First-principles data

r2SCAN-D4//ωB97X-D3(BJ) predicts that the gas-phase ion-pair formation e⁻ + HfCp(NMe2)3 → HfCp(NMe2)2⁺ + NMe2⁻ + e⁻ (remark: not checked against measurements) has an Eth (thermochemical, 0 K) of 8.52 eV.

optB88-vdW//rev-vdW-DF2 gives 1,3-cyclohexadiene on the Mo(110) surface (chd: 1,3-cyclohexadiene) (remark: the same calculation in rev-vdW-DF2 missed its lab check) a chemisorption or physisorption energy (negative if bound) of -2.45 eV and a ΔE_form (ref. CH4(g) and H2(g)) of 4.06 eV.